[SCAN+rVV10] double antiperovskite Na6OSI2: computed bandgap energy = 2.95 eV
[MACE-MPA-0 (machine-learned potential)] Al2TaC3 [P-3m1], biaxial ε∥ = -2%, (10-10) plane (remark: without LO-TO splitting): highest phonon wavenumber at q = 0 (without LO–TO splitting) = 610 1/cm
[DFT-r2SCAN] Mg2BeN2 [I4/mmm]: softest optical mode frequency at q = 0 (negative if unstable) = 254.7 1/cm, average κL at room temperature = 22.54 W/mK, lattice thermal conductivity perpendicular to the c axis at room temperature = 23.92 W/mK, lattice thermal conductivity in the c direction at room temperature = 19.77 W/mK, isotopically pure lattice thermal conductivity κ_pure at room temperature, averaged over x, y and z = 23.91 W/mK
[PET-MAD-S 1.6 (machine-learned potential)] AgCu2PTe4 [I-42m]: mean atomic volume = 27.0 Å³ per atom
[DFT-PBEsol] Ga3NAs2 [P3m1]: mean atomic volume = 18.7 Å³ per atom
[DFT-r2SCAN] BaPb3O4 [I4mm], +0.75% uniaxial strain along [100]: ΔE vs. the undeformed cell = 0.316 meV/atom, uniaxial stress (tension positive) = 0.639 GPa
[HISS] ZrV5W2 [I4/mmm]: D(E) averaged from about 0.2 eV below to about 0.2 eV above EF = 0.937 states/eV per atom
[PET-OMat-S (machine-learned potential)] Co2NiIn3 [P4/mmm]: highest zone-center phonon frequency of the computed cell = 202.1 1/cm
[PET-OMat-S (machine-learned potential)] YPt5Te [P4/mmm]: elastic stiffness coefficient c44 = 39.09 GPa, Poisson's ratio from the Hill-averaged bulk and shear moduli = 0.364, longitudinal wave speed cL in a polycrystal = 3.702 km/s, vt (polycrystal) = 1.713 km/s, θD^el = 216.5 K
[DFT-r2SCAN] LaCo2PtAl2 [Cccm]: mean atomic volume = 16.2 Å³ per atom
[PET-OMAD-S (machine-learned potential)] HfIr2In [I4/mmm]: K0 = 211 GPa
[DFT (LDA)] HfTaV2Ge2 [P4mm]: computed bandgap energy = 0.00 eV